Simulation summary

formula, case, method, remark, isotropic part of the ¹¹⁵In hyperfine tensor [MHz], smallest-magnitude principal value of the ¹¹⁵In hyperfine tensor [MHz], principal ¹¹⁵In hyperfine coupling constant of intermediate magnitude [MHz], largest-magnitude principal value of the ¹¹⁵In hyperfine tensor [MHz]
amorphous InGaZnO4 quenched at 3 K/ps, "In atom (neighbours O at 2.16, 2.20, 2.22, 2.23, 2.39 and 2.42 Å; nearest metal Ga at 3.15 Å; 2.05 Å from the defect) at an O vacancy (charge +1; the missing O was bonded to 1 In, 1 Ga and 1 Zn; nearest metals Ga at 1.9 Å, In at 2.1 Å, Zn at 2.2 Å, Ga at 3.6 Å and Ga at 3.7 Å)", HSE06 on r2SCAN geometries, not checked against measurements; a learned potential made the glass; this method's Ga and In couplings were 30 to 70% too small in two measured radicals; the isotropic part lacks core polarization; this form is never the stable one in HSE06, 282, 270, 270, 305